First-principles data

HSE06 predicts that an N dangling bond (backed by two Si) with S in place of the N near the interface of SiO2 on Si3N4 (4.4 Å from interface 1 on the amorphous Si3N4 side) (remark: one site in one model; the glass itself may hold the carrier; this method missed its lab check) has a trap energy ET − EV for the +2/0 transition, with respect to the a-Si3N4 valence band of 0.23 eV.